Computed values

| Crystal | Symmetry | System | Functional | Result |
|---|---|---|---|---|
| Bi1 Cs3 O3 | P2_13, #198 | - | HSE06 hybrid DFT | total magnetic moment per atom 0.00 μ_B/atom |
| Dy3 S6 Sc1 | Ia-3, #206 | - | r2SCAN meta-GGA | E_f -2.35 eV atom⁻¹ |
| Ce4 La2 O11 | P2_1/c, #14 | - | r2SCAN meta-GGA | shear elastic modulus 67 GPa; Young's modulus E 176 GPa |
| magnesium diarsenate (Mg2As2O7) | C2/c, #15 | - | r2SCAN meta-GGA | E_f -2.05 eV atom⁻¹ |
| Cs2Li3WAs3Se | Pc | (001) surface | r2SCAN meta-GGA | γ_surf 0.28 J/m2 |
| GeSi | Pnma | (013) surface | r2SCAN+rVV10 | γ_surf 1.37 J/m2 |
| C9 F2 K1 Nb2 Sc4 Zr4 | R-3m, #166 | - | r2SCAN+rVV10 | volume 12.9 A^3/atom |
| C20 Ta19 | P4/m, #83 | - | r2SCAN meta-GGA | total magnetic moment per atom 0.00 μ_B/atom |